Calculated properties

NiAlS2 (space group I-42d), (110) surface, 3.7 Å film; DFT-PBEsol; electron affinity: 5.20 eV
In3GaS4 (space group P2/m), Se substituting for S (site 1 of 4), 1 in 16; PET-MAD-S 1.6 (machine-learned potential); substitution energy: 0.19 eV
CmO (space group Fm-3m); DFT-PBEsol (remark: not the ground state); net moment: 3.23 μB per atom
Si4 W3 (100) (space group I4/mmm), d_slab = 4.8 Å; DFT-HSE06; work function: 4.67 eV